First-principles data

With MACE-MPA-0 (machine-learned potential), we obtain for UAuCu4 (space group F-43m) (remark: not the ground state) a volume of 15.2 Å3/atom.

With HSE, we obtain for Ag2TlNbO4 (space group I-42m) a density of 6.891 g cm⁻³, a mean nearest-neighbour distance of 2.098 angstrom, a unit-cell edge length a of 5.859 angstrom, a c lattice constant of 8.100 angstrom and an average distance from the Ag site to its 4 nearest neighbors of 2.352 angstrom.

Calculations on CaCrRh2 (space group P4/mmm, #123) with PBEsol+SOC yield a density of states within about 0.2 eV of the Fermi energy of 0.817 states/eV per atom, a maximum site-projected spin moment of 1.918 Bohr magnetons and a largest magnitude of the atomic orbital moment μ_L of 0.026 Bohr magnetons.

Calculations on C4H10Se (space group P1, #1) (+0.5% biaxial strain in the (010) plane) with HSE06+D3 yield a calculated energy gap of 4.80 eV.

Calculations on TiNbO4 (space group I-4m2, #119) (+2.25% shear strain between [100] and [001]) with r²SCAN yield a calculated energy gap of 0.00 eV.

With GGA-PBEsol, we obtain for CsNbO3 (space group P4mm) a C33 of 58.97 GPa, a C44 of 26.87 GPa, a Poisson's ratio ν_H in the Hill approximation of 0.304, a speed of sound (longitudinal, polycrystalline) of 4.633 km/s, a transverse elastic wave velocity in the polycrystal of 2.457 km/s and a θ_D from the mean sound velocity of 314.0 K.

Calculations on Y2ZrC3 (space group P-3m1, #164) with HSE (remark: doubtful: it includes the strain energy of another functional's geometry) yield a heat of formation of -0.29 eV per atom.

With HSE, we obtain for ordered In0.125Ga0.375Al0.5N (space group P3m1, #156) (+1.5% uniaxial strain along [0001]) an electron effective mass m* of 0.35 m_0.

With DFT-LDA, we obtain for ordered Cs0.5Rb0.5BrCl2 (space group R-3m, #166) a heat of formation of -1.66 eV per atom.

With GGA-PBEsol, we obtain for B2 lanthanum phosphide (remark: doubtful) an avg. Fermi velocity v_F of 3.669 10⁵ m/s.

With r2SCAN+D3(BJ), we obtain for Hf2Sn3S2Se8 (space group P3m1, #156) (+4.5% biaxial strain in the (0001) plane, other dimensions held) an average in-plane stress (tensile positive) of 5.596 GPa.

With HSE, we obtain for UPtSn (space group P-62m, #189) (+1% uniaxial strain along [1-100]) a calculated energy gap of 0.00 eV.